Calculated properties

| Compound | Symmetry | Functional | CBM effective mass [m_0] |
|---|---|---|---|
| RaPr2PdO5 | P4/mbm | r2SCAN | 3.30 |